Calculated properties

Task: estimate the rev-vdW-DF2 result for H/m-ZrO2(-111) (single adatom, clean surface) (remark: not checked against measurements).
Answer: energy change on adsorbing an isolated atom on the surface (negative if bound) -1.527 eV

Q: What does PBEsol on rescaled r2SCAN geometries give for interstitial Br in TiSi2 (Cmcm) (Br takes a site of Si and pushes that atom out, under 1 bar each of HBr and H2, if no compound forms) (remark: not checked against measurements; the lowest interstitial has a host atom off its site, which may take a high barrier to reach)?
A: The log10 of the equilibrium concentration of dissolved Br in atoms per host atom at 100 °C is -109.8, the log10 of the equilibrium concentration of dissolved Br in atoms per host atom at 400 °C is -63.1 and the log10 of the equilibrium concentration of dissolved Br in atoms per host atom at 800 °C is -41.4.

Q: What does PBEsol give for Ru30Si45O25 in amorphous form (melt-and-quench method) (remark: its elements have begun to separate, so it may depend on the cell's size; a learned potential made the glass)?
A: The mass density ρ is 5.71 g cm⁻³.

Task: estimate the r2SCAN result for the complex formed by the Ga vacancy and a Zn-on-Ga antisite defect (V_Ga–Zn_Ga) in Ga1 In1 O4 Zn1 (P2/m) (ordered cations, spin moment of 1 μB in the -1 charge state and 0 μB in the -2 charge state) (remark: one charge is never the lowest (negative U); the spin is unsure; the pair isn't bound at some charges; one vibration describes it poorly; from an extrapolated curve; such values missed their lab check).
Answer: Huang–Rhys factor on the q = -1 potential energy surface, starting from the q = -2 structure 46

Task: estimate the HSE06 result for the complex formed by Cl at an interstitial site and a substitutional Se atom (Cl_i–Se_Si) in Si (total magnetic moment 0 μB for q = +1 and 1 μB for q = 0) (remark: it has rearranged away from the named sites; depends on the cell's size; such barriers missed their lab check, and real ones can be far lower).
Answer: ΔEb for e⁻ capture (Marcus), initial charge state +1 0.03 eV

Task: estimate the optB86b-vdW result for a vertically stacked bilayer of PtSSe over PtS2 (PtSSe ordered S-Pt-Se from below) at the midway point between AbC AbC and AbC BcA stacking (atomic planes listed from the bottom, A/B/C for anions, layers strained to share one in-plane unit cell) (remark: not checked against measurements).
Answer: potential step ΔV (upper minus lower vacuum) 695.4 mV

Task: estimate the HSE06 ΔSCF on r2SCAN+rVV10 geometries result for a surface As atom (bonded to 3 Ga, and to W of the adsorbate; 0.3 Å below the adsorbate-free surface's top heavy atom) beside the adsorbed product of the step WF6 → WF5* + F* on clean GaAs(110) slab (adsorbate coverage of 0.74 per nm²) (remark: its lab check passed, but had no case like this; its calibration, in a metal, may not carry over; the product may have lower forms; less sure, as electrons probably drifted into a level that the hole pulls down).
Answer: EB(As 3d5/2) (adsorbate-free surface E_vac = 0, calibrated to one experimental line) 46.06 eV

Q: What does rev-vdW-DF2//r2SCAN+rVV10 give for the reaction Ga(en)* + 3 F* → Ga vacancy + GaF3(en)(g) (en = ethylenediamine) at a top Ga atom (originally bonded to 5 F) on GaF3(01-12), fivefold site (surface unit cell of 2.01 nm²) (remark: not checked against measurements)?
A: The etch product desorption energy is 4.96 eV.

Task: estimate the r2SCAN+rVV10 result for mixed H/Cl-terminated Ge(110), made from the one-H-per-top-Ge-atom surface by replacing 2.2 H per nm² with Cl (surface unit cell of 1.36 nm²).
Answer: Q_Bader (mean) of added Cl bound to 1 Ge -0.57 e and mean Cl-Ge bond length for added chlorine bonded to 1 Ge 2.199 angstrom

Q: What does rev-vdW-DF2 give for the Al(C2H5)I* → Al(C2H5)* + I* step on a η2-CuAl(001) slab with Al/Cu termination, Miller indices referred to axes b < c < a (remark: the saddle has no imaginary mode on a rigid slab)?
A: The transition-state Al–I bond length for the bond being broken is 3.38 angstrom and the ZPE difference between transition state and initial state is -0.01 eV.

Q: What does rev-vdW-DF2 give for the sublimation Ga2(C7H10F6NO2)2(Me)4(s) → Ga2(C7H10F6NO2)2(Me)4(g) (C7H10F6NO2 has SMILES COCCNCC([O-])(C(F)(F)F)C(F)(F)F) (molecular crystal, space group P21/c, 2 formula units per primitive cell, hypothetical packing copied from the In analogue) (remark: this method missed its lab check on differences between like compounds; the molecule's bonds changed as the crystal relaxed, so its structure may be wrong)?
A: The zero-point energy change on sublimation is -4.5 kJ mol⁻¹.

Q: What does harmonic transition-state theory on optB88-vdW//rev-vdW-DF2 give for the reaction CH3CH2I* → CH3CHI* + H* on Mo(110) precovered with 2.3 (EtCp) per nm² (1.75 nm² cell) (remark: the same calculation in rev-vdW-DF2 missed its lab check on clean surfaces' barriers; any barrier to entering the layer is left out; may be too fast, as any rise to the separated fragments isn't counted; a reactant or product has no intact minimum; further bonds break past the saddle)?
A: The log10 of the reactive uptake coefficient at 300 °C, excluding site blocking by the layer is -6.0.

Task: estimate the HSE06 on r2SCAN+rVV10 geometries result for layered hexagonal ZnO co-doped with 4.17 cat% Na and 4.17 cat% In, held flat (no applied stress, one SQS realization with cell contents Zn44Na2In2O48) (remark: this method missed its lab check).
Answer: calculated E_gap (counting any defect levels) 2.47 eV

Q: What does r2SCAN give for an O atom (bonded to 2 Ga and 1 Zn; 3.98 Å from the defect) at an O vacancy holding two H (charge 0; as two H on metals; the missing O was bonded to 1 In, 1 Ga and 1 Zn; nearest metals Ga at 1.7 Å, Zn at 2.1 Å, In at 2.3 Å, Ga at 3.3 Å and Ga at 3.7 Å) in amorphous indium gallium zinc oxide with an atomic ratio of In:Ga:Zn = 1:4:1 (remark: not checked against measurements; a learned potential made the glass; with the core hole its sign may differ)?
A: The initial-state chemical shift of the O 1s binding energy from its mean in the defect-free film is -0.76 eV and the initial-state chemical shift of the O 1s XPS binding energy from the same atom's defect-free value is -0.10 eV.

Task: estimate the rev-vdW-DF2 result for Si(OEt)4 adsorbed on bare Cu(100) (coverage 0.99 per nm², intact).
Answer: minimum O-Cu distance between adsorbate O and surface Cu 2.32 angstrom

Q: What does HSE06 on r2SCAN+rVV10 geometries give for tetragonal P42/nmc ZrO2 with Sn substituting 6.25% of the cations (polar-phase (111) in-plane lattice, ε∥ = +2%, this phase in its lowest-energy epitaxial orientation, single quasirandom Zr30Sn2O64 supercell) (remark: not checked against measurements; the tetragonal cell is distorted, and is tetragonal only on average)?
A: The highest occupied electronic level measured from that of the polar Pca2_1 film, with energies lined up at the anions is -0.12 eV and the conduction band minimum relative to that of the polar Pca21 film (aligned at the anions) is 0.25 eV.

Task: estimate the rev-vdW-DF2 result for adsorbed Ru(CO)5 splitting into adsorbed Ru(CO)4 and adsorbed CO on the Al-terminated (100) facet of RuAl, precovered with 5.0 C2H5 nm⁻² (1.61 nm² surface supercell).
Answer: transition-state Ru–C bond length for the bond being broken 2.68 angstrom, magnitude of the TS imaginary frequency with the slab atoms held fixed 51 cm⁻¹, net Bader charge of the adsorbate at the transition state -3.75 e and ZPE difference between transition state and initial state -0.03 eV

Q: What does HSE06 + one-dimensional multiphonon theory give for the complex formed by N-site S and N-site F (S_N–F_N) in Ga1 N1 (total magnetic moment 1 μB for q = +2 and 0 μB for q = +1) (remark: one charge is never the lowest (negative U); the pair isn't bound at some charges; such values missed their lab check badly, and real capture can be far faster)?
A: The direct MPE hole capture cross section at 300 K (initial charge +1) is 2.7e-18 cm², the direct MPE hole capture cross section at 150 K (initial charge +1) is 3e-19 cm², the direct MPE hole capture cross section at 450 K (initial charge +1) is 8.8e-18 cm², the direct multiphonon hole capture coefficient at 300 K for the defect in charge state +1 is 2.7e-11 cm³/s and the local Arrhenius activation energy of the cross-section for capturing a hole at charge +1, near 300 K is 0.08 eV.

Task: estimate the HSEsol result for the complex formed by O-site F and La-site Ca (F_O–Ca_La) in rhombohedral LaAlO3 (ground-state structure at each charge state q) (remark: rough, as the host's stress is far from linear; depends on the cell's size; not checked against measurements).
Answer: P_min (q = 0), lowest principal value of the elastic dipole tensor Pij (P > 0 for expansion) -10.3 eV, intermediate eigenvalue of the elastic dipole tensor in charge state 0 (positive for lattice expansion) -8.5 eV and highest principal component of the elastic dipole tensor, P_max (charge state 0, positive for expansion of the host) 13.6 eV

Task: estimate the PBEsol result for the band of the Hf-O stretch of OH bonded to Hf (one mode per cell) at the reacting site before the step Hf-O-H* + Zr(NMe2)4 → Hf-O-Zr(NMe2)3* + HNMe2 (earlier: HfCl4 binds at O-H and loses Cl as HCl, then H2O replaces the grafted group's Cl with OH, releasing HCl (three times)) on α-cristobalite SiO2(101) slab bearing 4.9 single silanols (≡Si-OH) per square nanometer of surface (1.6 nm² supercell) (remark: such values missed their lab check in r2SCAN+rVV10; less sure, as it couples to atoms that were held).
Answer: harmonic wavenumber 700 cm⁻¹

Q: What does r2SCAN give for substitutional Ti solute on the Ag site at a coherent (111) twin boundary in Ag (Fm-3m)?
A: The magnetic moment of Ti at the site nearest the fault plane is 1.33 μ_B and the magnetic moment of Ti far from the fault is 1.38 μ_B.

Task: estimate the LAK on r2SCAN geometries result for an O atom (bonded to 3 In and 1 Zn; 1.79 Å from the defect) at interstitial H (charge +1; as a hydroxyl; nearest metals In at 2.3 Å, In at 2.5 Å, In at 2.6 Å, Zn at 2.7 Å and In at 2.8 Å) in amorphous indium gallium zinc oxide with an atomic ratio of In:Ga:Zn = 3:2:1 (remark: such values missed their lab check; a learned potential made the glass).
Answer: ¹⁷O quadrupole coupling C_Q (eQV_zz/h) 2.61 MHz

Task: estimate the r2SCAN result for a Ga atom (bonded to 5 O; 2.82 Å from the defect) at interstitial H (charge +1; as a hydroxyl; nearest metals Ga at 2.3 Å, Ga at 2.6 Å, Ga at 2.8 Å, Ga at 2.8 Å and Ga at 2.8 Å) in amorphous oxide of In and Ga in the atomic ratio 1:5 (remark: not checked against measurements; a learned potential made the glass; without the cell's charged background, about 0.2 eV higher per unit of positive charge; with the core hole its sign may differ).
Answer: initial-state chemical shift of the Ga 1s binding energy from its mean in the defect-free film 0.22 eV and initial-state chemical shift of the Ga 1s XPS binding energy from the same atom's defect-free value 0.08 eV

Q: What does r2SCAN give for an O atom (bonded to 1 Ga and 2 Zn at 1.80 to 1.92 Å) in amorphous oxide of Ga and Zn in the atomic ratio 1:2 (undefected host, quenched structure no. 3) (remark: such values missed their lab check; a learned potential made the glass)?
A: The ¹⁷O quadrupole coupling C_Q (eQV_zz/h) is 4.68 MHz and the electric field gradient asymmetry parameter is 0.83.

Q: What does r2SCAN+rVV10 give for WOCl4 adsorbed on a bare CoSi2(111) slab with a Si-Co-Si surface trilayer (coverage 0.91 × 10¹⁴ cm⁻², molecular state) (remark: partly dissociated, with a bond stretched by over 18%; at best metastable, as a reacted form is lower in r2SCAN+rVV10)?
A: The Q_Bader(adsorbate), net is -1.85 e and the ΔΦ is 0.07 eV.

Task: estimate the r2SCAN + T-matrix and Boltzmann transport result for O-site Si (Si_O) in beta-Ga2O3 (C2/m) (3-fold O site (2 tetrahedral Ga neighbors), q = 0, off-site Si configuration, n_def = 1e20 cm⁻³) (remark: this method missed its lab check; the longest shear waves are probably too slow).
Answer: defect contribution to the mean phonon scattering rate at 1 THz 0.46 ns⁻¹

Task: estimate the HSE06-D3(BJ)//r2SCAN+rVV10 result for the reaction Sn* + 4 F* + 2 HCOOH(g) → Sn vacancy + SnF2(HCOO)2(g) + 2 HF(g) at a top Sn atom (originally bonded to 6 F) on SnF4(001) slab (surface unit cell of 1.65 nm²) (remark: r2SCAN+rVV10 missed its lab check on which materials etch).
Answer: ΔE_overall per atom removed 3.60 eV

Q: What does LDA give for a (111) superlattice of perovskite SrZrO3 and BaZrO3 (2 and 2 cation planes in turn, stress-free, space group P-1, pseudocubic axes a ≤ b ≤ c, single domain at 0 K and fixed strain) (remark: not checked against measurements)?
A: The directionally averaged static relative permittivity εr is 39.8, the out-of-plane static relative permittivity is 46.9, the total (electronic + ionic) dielectric constant along a is 39.0, the static κ along the b axis is 40.3 and the total (ionic + electronic) dielectric constant in the c direction is 40.0.

Task: estimate the RPBE at r2SCAN's lattice result for the complex formed by Si-site Ti and Si-site Mg (Ti_Si–Mg_Si) in 4H-SiC (4H polytype, charge -1, C1 symmetry, local vibrational mode: the 3rd highest of 4, mostly of atoms other than the defect's Mg, in a phonon gap) (remark: its lab check passed, but had no case like this).
Answer: harmonic wavenumber 666 cm⁻¹

Task: estimate the TASK result for N on Ge's site with added H near the interface of pseudomorphic Si0.5Ge0.5 on Si(001) (located in Si0.5Ge0.5, interface 1 at a distance of 3.1 Å) (remark: one site in one model; one charge is only metastable; the passivant doesn't stay bonded at the defect; the same calculation in HSE06 missed its lab check).
Answer: thermodynamic charge transition level ε(-1/-2) referenced to the Si0.5Ge0.5 valence band maximum 0.99 eV

Task: estimate the HSE06 result for a vacancy of Sr in tetragonal SrTiO3 (I4/mcm) (net spin 1 μB at charge -1 and 0 μB at charge -2) (remark: one charge is never the lowest (negative U); depends on the cell's size; may include a distortion of the host itself; such barriers missed their lab check, and real ones can be far lower).
Answer: classical electron-capture energy barrier from the crossing of the configuration-coordinate curves, initial charge -1 0.72 eV

Q: What does rev-vdW-DF2//r2SCAN+rVV10 give for Pt(MeCp)Me3 adsorbed on bare monoclinic HfO2(001) (coverage 0.95 per nm², intact) (remark: not checked against measurements; partly dissociated, with a bond stretched by over 18%; the surface is metastable, as it has a lower form; a bond of the surface opens)?
A: The E_ads (negative for stable adsorption) is -1.98 eV.